the reaction SnClBr(g) + e⁻ → SnBr⁺(g) + Cl(g) + 2e⁻ was studied in B2GP-PLYP-D3(BJ)//ωB97X-D3(BJ) (remark: not checked against measurements), where its reaction threshold energy from thermochemistry at 0 K equals 10.91 eV.
the gas-phase reaction [La(NH2)3]2 → 2 La(NH2)3 was studied in CCSD(T)//PBE0-D3(BJ) (remark: not checked against measurements), where its ΔH_diss at 298 K equals 251.2 kJ/mol.
Si (#227) (in biaxial tension in (100), equal strains in the plane, free along its normal) was studied in r2SCAN, where its mean in-plane Cauchy stress at a biaxial strain of 12% equals 14.7 GPa, its mean in-plane Cauchy stress at a biaxial strain of 14% equals 15.9 GPa, its mean in-plane Cauchy stress at a biaxial strain of 16% equals 16.7 GPa, its mean in-plane Cauchy stress at a biaxial strain of 18% equals 17.0 GPa, its mean in-plane Cauchy stress at a biaxial strain of 18.5% equals 17.0 GPa and its mean in-plane Cauchy stress at a biaxial strain of 19% equals 16.9 GPa.
a free-standing (100) film of 4 cation layers cut from antipolar orthorhombic (Pbca) ZrO2 (indexed on a 10.1 × 5.3 × 5.1 Å cell, bare) was studied in one-shot HSE06 on r2SCAN+rVV10 orbitals and geometries (remark: this method missed its lab check; the k-mesh can miss a band edge), where its IE from the bulk valence band edge (two-face mean) equals 8.50 eV.
the reaction Ti(Cp)* + H* → Ti* + CpH* on Si-terminated TiSi(210) (axes b < c < a) was studied in optB88-vdW//rev-vdW-DF2 (remark: this method puts whole depositions too far uphill), where its ΔrE for separately adsorbed species equals 2.19 eV.
Within r2SCAN+rVV10, polar orthorhombic (Pca21) HfO2 with Sc on 12.5% of the cation sites and compensating vacancies on 3.12% of the O sites ((001) film at -2% biaxial strain, one quasi-random Hf28Sc4O62 cell) is found to have an effective coordination number of scandium of 6.2, an average length of bonds to Sc of 2.109 angstrom, an effective coordination number of hafnium of 6.7, an average length of bonds to Hf of 2.109 angstrom, an effective coordination number of oxygen of 3.4 and an average length of bonds to O of 2.109 angstrom.
the dissociation of adsorbed C2H5 into adsorbed C2H4 and H on Ir(211) was studied in harmonic transition-state theory on r2SCAN+rVV10//rev-vdW-DF2 (remark: the same calculation in rev-vdW-DF2 missed its lab check on barriers), where its log10(kf/s⁻¹) at 200 °C equals 10.3, its log10(kf/s⁻¹) at 300 °C equals 10.8, its log10(kf/s⁻¹) at 400 °C equals 11.1 and its base-10 logarithm of the per-site reverse rate constant in s⁻¹ at 300 °C and unit coverages equals 3.7.
Within r2SCAN with semicore states, a Zn atom (bonded to 5 O at 1.99 to 2.15 Å) in underdense amorphous InGaZnO4 of density 5.24 g/cm³ (defect-free, quenched sample 5) (remark: such values missed their lab check; a learned potential made the glass) is found to have a C_Q(⁶⁷Zn) of 13.9 MHz.
Within r2SCAN+rVV10, the reaction O-H* + Hf(NMe2)4 → O-Hf(NMe2)3* + HNMe2 (Hf(NMe2)4 = tetrakis(dimethylamido)hafnium) at a full inhibitor layer of bis(dimethylamino)dimethylsilane (bound by SiMe2(NMe2)2 + H* → SiC4H12N* + C2H7N; 2.0 per nm²) on beta-Si3N4 (0001) with 6.0 OH and 6.0 NH groups per nm² (1.50 nm² cell) (remark: not checked against measurements; a higher saddle may lie on the way; from a constrained structure, not a true saddle; the slab has a lower form) is found to have an ETS relative to the separated reactants of 1.67 eV, a transition-state energy relative to the adsorbed state of 2.24 eV and a transition-state destabilization by the inhibitor (positive if raised), inhibited minus uninhibited surface at their respective best sites of 2.62 eV.
one adsorbed Cu atom at a B-type step (triangular microfacet) of Cu(111) with an alternating Cu–Mn step edge was studied in PBEsol (remark: the added element's arrangement is assumed), where its nearest-neighbour distance to Cu at the foot of the step equals 2.37 angstrom, its Bader charge at the step's foot equals -0.07 e and its absolute Hirshfeld spin magnetic moment at the base of the step equals 0.08 μ_B.
Within harmonic transition-state theory on r2SCAN+rVV10//rev-vdW-DF2, the reaction Pt(acac)* → Pt(CH3C(O)CHC(CH2)O)* + H* on Si-terminated PtSi(011) (axes b < a < c) (acac: acetylacetonate) (remark: the same calculation in rev-vdW-DF2 missed its lab check on barriers; the barrier may be too low, as DFT didn't follow the whole path) is found to have a log10(kf/s⁻¹) at 200 °C of 2.8, a log10(kf/s⁻¹) at 300 °C of 4.5, a log10(kf/s⁻¹) at 400 °C of 5.7 and a base-10 logarithm of the per-site reverse rate constant in s⁻¹ at 300 °C and unit coverages of 1.6.
Within r2SCAN ΔSCF on r2SCAN+rVV10 geometries, a C atom (bonded to 4 C) of intact adsorbed tBuCOOH on Ru(0001), with a quarter layer of O in hcp hollows (2×2) (coverage 0.99 per nm²) (remark: its lab check passed, but had no case like this; the hole is probably overscreened in this small cell) is found to have a binding energy of the C 1s photoemission line (zero at the Fermi level, calibrated using one measured line) of 285.61 eV.